## (101)-oriented α-cristobalite SiO₂ with 4.9 single surface silanol groups per square nanometer, etch step (*O)3SiF + HF(g) → (*O)2SiF2 + *OH (HF breaking the Si-O back bond; biaxially strained by +2%), 1.70 nm² supercell
RPBE//r²SCAN+rVV10 results
remark: not checked against measurements
energy change on adsorption of the intact reactant (negative if bound): -0.40 eV
energy of reaction (infinitely separated reactants to product): 0.43 eV
reaction energy from separated reactants to product at the most favorable site found: -0.05 eV

## Ge(111), with one H on each top Ge atom, etch step (*Ge)GeH3 + HF(g) → *GeH + GeH3F(g) (HF breaking the last Ge-Ge back bond), 1.25 nm² cell
HSE06-D3(BJ)//r²SCAN+rVV10 results
remark: not checked against measurements
energy change on adsorption of the intact reactant (negative if bound): -0.15 eV
overall reaction energy (isolated reactants to isolated products): 0.32 eV
reaction energy from separated reactants to adsorbed products: 0.07 eV
E_des of the gaseous product: 0.25 eV

## otherwise hydrogen-covered silicon (001)-(2×1) surface, reaction SiF4(g) → SiF3* + F* (dissociative adsorption) at neighbouring atoms of two dimers in one row (bare Si and bare Si), surface cell area 2.36 nm²
rev-vdW-DF2//r²SCAN+rVV10 results
remark: not checked against measurements
energy of adsorption before reaction, with negative values for bound states: -0.22 eV
E_rxn (product vs. separated reactants): -2.11 eV

## 4H-SiC (0001) surface with the remaining sites H-covered, reaction H(g) + NH2* → NH* + H2(g) (abstraction by a radical) at a surface Si atom, co-adsorbed H on an adjacent Si, slab supercell with 0.98 nm² surface area per side
HSE06-D3(BJ)//r²SCAN+rVV10 results
remark: not checked against measurements
energy of adsorption before reaction, with negative values for bound states: -0.03 eV
reaction energy from separated reactants to adsorbed products, before desorption: 0.43 eV
desorption energy of the volatile product: 0.06 eV

## InF₃(01-12) surface, ligand transfer F* + SiBr4 → Br* + SiFBr3, which hands Br to a top In atom (originally bonded to 6 F), surface unit cell of 1.17 nm²
rev-vdW-DF2//r²SCAN+rVV10 results
remark: not checked against measurements
energy of adsorption before the reaction step (negative if bound): -0.38 eV
overall reaction energy, separated reactants to separated products: -1.02 eV
reaction energy from the separated reactants to the adsorbed products, before desorption: -1.12 eV
energy to desorb the gaseous product: 0.11 eV

## CaF2(111), ligand transfer F* + Sn(acac)2 → acac* + SnF(acac), which hands acac to a top Ca atom (originally bonded to 7 F), 1.52 nm² cell
rev-vdW-DF2//r²SCAN+rVV10 results
remark: not checked against measurements
energy of adsorption before the reaction step (negative if bound): -0.84 eV
overall reaction energy, separated reactants to separated products: 0.30 eV
reaction energy from the separated reactants to the adsorbed products, before desorption: -0.85 eV
energy to desorb the gaseous product: 1.15 eV

## Si₀.₅Ge₀.₅(100) 2×1 with a single H bonded to each dimer atom, etch step (*Si)2(*SiH)GeF + HF(g) → (*Si)2GeF2 + *SiH2 (HF breaking the Ge-Si dimer bond), bonded neighbors of one Ge in the initial state: F (1.76 Å), Si (2.40 Å), Si (2.41 Å), Si (2.45 Å), lateral cell area 1.22 nm²
RPBE//r²SCAN+rVV10 results
remark: not checked against measurements; one random arrangement of the alloy
energy of adsorption before the reaction step (negative if bound): -0.20 eV

## hydroxylated α-Al₂O₃(0001) with 15.3 bridging OH/nm², reaction O-H* + VCl4 → O-VCl3* + HCl (first ligand exchange), surface cell area 1.37 nm²
rev-vdW-DF2//r²SCAN+rVV10 results
remark: not checked against measurements; other bonds change too
energy of adsorption before reaction, with negative values for bound states: -1.62 eV
reaction energy ΔE, separated reactants → separated products: -0.68 eV
reaction energy from separated reactants to adsorbed products, before desorption: -1.14 eV
desorption energy of the volatile product: 0.46 eV